Calculated properties

With GGA-PBEsol, we obtain for Na7LiS4 (P-43m) a V/N of 22.0 A^3/atom.

With GGA-PBEsol, we obtain for MgZnO2 (P4/mmm) (-1.2% biaxial strain in the (001) plane) (remark: doubtful) a reciprocal of the direction-averaged inverse hole effective mass of 0.728 m_0.